Os replacing Ga in ZnGaInO4 [P2/m, #10] (no cation disorder, net spin moment per supercell 2 μB in charge state +1 and 3 μB in charge state 0) was studied in DD-r2SCAN + one-dimensional multiphonon theory with HSE06 coupling (remark: a lower electronic state was found; other routes probably dominate; near or past the s-wave limit, so it only shows fast capture; such values missed their lab check badly, and real capture can be far faster), where its σn (direct multiphonon, 300 K, q = +1) equals 2.3e-13 cm².
Within HSE06 + one-dimensional multiphonon theory, O replacing C in 4H-SiC (quasi-cubic (k) C site, total magnetic moment 1 μB for q = +1 and 0 μB for q = 0, metastable configuration for q = +1) (remark: such values missed their lab check badly, and real capture can be far faster) is found to have a σp (direct multiphonon, 300 K, q = 0) of 7.2e-17 cm², a σp (direct multiphonon, 150 K, q = 0) of 3.9e-17 cm², a σp (direct multiphonon, 450 K, q = 0) of 1.3e-16 cm², a hole capture coefficient Cp at room temperature by direct multiphonon capture, initial charge state 0 of 6.6e-10 cm³/s and an apparent activation energy Eσ for hole capture at charge 0, from the cross-section near 300 K of 0.04 eV.
Within HISS + one-dimensional multiphonon theory with HSE06 coupling, Hg on Si's site in β-Si3N4 [P63/m] (net spin 2 μB at charge 0 and 1 μB at charge -1) (remark: near or past the s-wave limit, so it only shows fast capture; depends on where the coupling is taken; such values missed their lab check badly, and real capture can be far faster) is found to have a σp (direct multiphonon, 300 K, q = -1) of 6.3e-14 cm².
A Zn-vacancy complex (Zn_Si–V_Si) in Si-I (total spin moment of 0 μB in the 0 charge state and 1 μB in the -1 charge state) was studied in HSE06 + one-dimensional multiphonon theory (remark: it has rearranged away from the named sites; from an extrapolated curve; other routes probably dominate; such values missed their lab check badly, and real capture can be far faster), where its σn (direct multiphonon, 300 K, q = 0) equals 1.6e-24 cm², its σn (direct multiphonon, 450 K, q = 0) equals 6e-23 cm² and its electron capture coefficient Cn at room temperature by direct multiphonon capture, initial charge state 0 equals 3.3e-17 cm³/s.
Within r2SCAN + one-dimensional multiphonon theory with HSE06 coupling, As replacing O in monoclinic HfO2 (3-fold Hf-coordinated O site, mean distance 2.08 Å, total magnetic moment 0 μB for q = +5 and 1 μB for q = +4, metastable configuration for q = +4) (remark: it has rearranged away from the named sites; one charge is never the lowest (negative U); the host also self-traps holes; the repulsion is overstated; such values missed their lab check badly, and real capture can be far faster) is found to have a σp (direct multiphonon, 300 K, q = +4) of 2.1e-23 cm².
A H interstitial defect in wurtzite AlN (total spin moment of 1 μB in the 0 charge state and 0 μB in the -1 charge state) was studied in r2SCAN + one-dimensional multiphonon theory with HSE06 coupling (remark: one charge is never the lowest (negative U); such values missed their lab check badly, and real capture can be far faster), where its σn (direct multiphonon, 300 K, q = 0) equals 6.2e-19 cm².
Sb on Al's site in alpha-Al2O3 [R-3c] (net spin 0 μB at charge +2 and 1 μB at charge +1) was studied in HISS + one-dimensional multiphonon theory with HSE06 coupling (remark: one charge is never the lowest (negative U); from an extrapolated curve; other routes probably dominate; such values missed their lab check badly, and real capture can be far faster), where its σn (direct multiphonon, 300 K, q = +2) equals 5.9e-17 cm².
Within r2SCAN + one-dimensional multiphonon theory with HSE06 coupling, Re replacing Zr in m-ZrO2 (total spin moment of 1 μB in the -4 charge state and 0 μB in the -5 charge state) (remark: one charge is never the lowest (negative U); the repulsion is overstated; such values missed their lab check badly, and real capture can be far faster) is found to have a σn (direct multiphonon, 300 K, q = -4) of 4.4e-23 cm².
N on Ga's site in wurtzite GaN [P63mc] (net spin 0 μB at charge 0 and 1 μB at charge -1, in a metastable form at charge 0) was studied in HSE06 + one-dimensional multiphonon theory (remark: other routes probably dominate; depends on where the coupling is taken; such values missed their lab check badly, and real capture can be far faster), where its σp (direct multiphonon, 300 K, q = -1) equals 2e-20 cm², its σp (direct multiphonon, 150 K, q = -1) equals 1.1e-20 cm², its σp (direct multiphonon, 450 K, q = -1) equals 5.8e-20 cm², its hole capture coefficient Cp at room temperature by direct multiphonon capture, initial charge state -1 equals 2e-13 cm³/s and its apparent activation energy Eσ for hole capture at charge -1, from the cross-section near 300 K equals 0.05 eV.
As replacing O in monoclinic Ga2O3 (3-fold Ga-coordinated O site, mean distance 1.91 Å, total magnetic moment 0 μB for q = +1 and 1 μB for q = 0, metastable configuration for q = +1) was studied in HISS + one-dimensional multiphonon theory with HSE06 coupling (remark: a lower electronic state was found; one charge is never the lowest (negative U); one vibration describes it poorly; from an extrapolated curve; other routes probably dominate; such values missed their lab check badly, and real capture can be far faster), where its σn (direct multiphonon, 300 K, q = +1) equals 1e-17 cm².
Within HSE06 + one-dimensional multiphonon theory, an O vacancy in ordered Hf0.5Zr0.5O2 [Pc, #7] (on the O sublattice with 2 Hf and 2 Zr neighbours, average bond length 2.19 Å, total magnetization 1 μB for q = +1 and 0 μB for q = 0, in a metastable structure at q = +1) (remark: other routes probably dominate; such values missed their lab check badly, and real capture can be far faster) is found to have a σn (direct multiphonon, 300 K, q = +1) of 2.9e-16 cm², a σn (direct multiphonon, 150 K, q = +1) of 2e-16 cm², a σn (direct multiphonon, 450 K, q = +1) of 5.1e-16 cm², an electron capture coefficient Cn at room temperature by direct multiphonon capture, initial charge state +1 of 2.5e-09 cm³/s and a thermal activation energy of σn near 300 K, electron capture at q = +1 of 0.03 eV.
An Ir interstitial defect in quartz (SiO2) [P3221, #154] (total spin moment of 1 μB in the 0 charge state and 0 μB in the -1 charge state) was studied in r2SCAN + one-dimensional multiphonon theory with HSE06 coupling (remark: depends on where the coupling is taken; such values missed their lab check badly, and real capture can be far faster), where its σn (direct multiphonon, 300 K, q = 0) equals 7.1e-17 cm².
Vanadium replacing In in c-In2O3 (In site in a shell of 6 O, mean radius 2.19 Å, charge states +2 and +1 with net moments of 0 μB and 1 μB respectively) was studied in HSE06 + one-dimensional multiphonon theory (remark: other routes probably dominate; such values missed their lab check badly, and real capture can be far faster), where its σn (direct multiphonon, 300 K, q = +2) equals 6.5e-17 cm², its σn (direct multiphonon, 150 K, q = +2) equals 1.5e-16 cm², its σn (direct multiphonon, 450 K, q = +2) equals 3.8e-17 cm², its electron capture coefficient Cn at room temperature by direct multiphonon capture, initial charge state +2 equals 1.6e-09 cm³/s and its thermal activation energy of σn near 300 K, electron capture at q = +2 equals -0.03 eV.
The C-vacancy pair (C_Si–V_Si) in zinc-blende Si0.5Ge0.5 (ordered alloy, total magnetic moment 0 μB for q = 0 and 1 μB for q = -1) was studied in DD-r2SCAN + one-dimensional multiphonon theory with HSE06 coupling (remark: the same atoms are lower as another defect; the spin is unsure; a lower electronic state was found; from an extrapolated curve; other routes probably dominate; near or past the s-wave limit, so it only shows fast capture; such values missed their lab check badly, and real capture can be far faster), where its σp (direct multiphonon, 300 K, q = -1) equals 9.4e-14 cm².